DFT results

crystal	symmetry	case	functional	calculated band gap [eV]
PbCdSeTe	R3m	ε_[11$\bar{2}$0] = -3%, uniaxial	DFT-r2SCAN	0.2